Computed values

According to HSE, Bi substituting for As in BaHfAs2O8 (space group P-3) (1 in 6) (remark: doubtful: it includes the strain energy of another functional's geometry) has an energy of substitution of 4.0 eV.

According to r2SCAN-L, a neutral Y vacancy in YGaGe (space group P3m1) (24-atom cell, from the pure elements) (remark: doubtful: it includes the strain energy of another functional's geometry) has an E_f of 2.7 eV.

According to r2SCAN+rVV10, a neutral Mo-on-Se antisite (site 4 of 4) in Mo4SSe4Te3 (space group Cm) (24-atom cell) has a mean outward displacement of first-shell atoms from the defect site of -0.047 Å and a largest atomic shift in the host crystal of 0.171 Å.

According to r²SCAN, a neutral Ti-on-Zr antisite (site 2 of 2) in Zr3Ti2N5 (space group I4/mmm) (50-atom cell) has a mean outward displacement of first-shell atoms from the defect site of -0.046 Å and a largest atomic shift in the host crystal of 0.079 Å.

At the r²SCAN level, a neutral vacant Ni site (VNi) in Ir₉NiRu₂ (space group P4/mmm, tetragonal) (48-atom cell, chemical potentials of the pure elements) shows an E_f of 1.7 eV.

At the DFT-LDA level, CsRb2ScF6 (space group Fm-3m) shows a calculated band gap Eg of 5.6 eV.

At the r²SCAN level, a Si atom occupying a Ge lattice site (SiGe) in GeO₄Zr (space group I4₁/a, tetragonal) (25% Si substitution) shows a length of lattice vector a of 4.846 Å, a length of lattice vector c of 10.58 Å, a ⟨d⟩ from the doped site to its 4 NNs of 1.665 Å and a volumetric strain based on volume per atom of -1.461 %.

At the DFT-LDA level, a (110)-oriented film of Co₂Pt (parent-cubic {100} orientation, with a thickness of about 7 Å) shows a DOS within ~0.2 eV of EF of 1.153 states/eV per atom, a spin polarization near EF of -61.85 % and a maximum local spin moment of 1.898 Bohr magnetons.

According to r²SCAN, a Br atom occupying a Se lattice site (BrSe) in Ag₂Ba₂F₂SeTe (space group P4mm, tetragonal) (1/4 substitution) has a ⟨d⟩ from the doped site to its 4 NNs of 3.494 Å and a volumetric strain based on volume per atom of 3.715 %.

At the PET-OMat-S (machine-learned potential) level, the (110) surface of Ta3MoSi2 (space group Fmm2) (8.7 Å film) shows an E_surf of 2.4 J/m2.

According to r2SCAN+rVV10, the neutral H interstitial (Hᵢ) in ClFeO₂Sr (space group C2/m, monoclinic) (supercell of 30 atoms) (remark: not the ground state) has a net μ_spin per cell of 29 Bohr magnetons and a maximum local spin moment of 3.904 Bohr magnetons.

According to PET-MAD-S 1.6 (machine-learned potential), a F₆KP(112̄0) slab (space group R3̄, rhombohedral) (14.6 Å thin film) has an E_surf of 0.1 J/m2.